Calculations on a neutral Te vacancy in MgGa2Te4 in I-4 (Te-rich) with r2SCAN+rVV10 yield a ΔE$_f$ of 2.51 eV.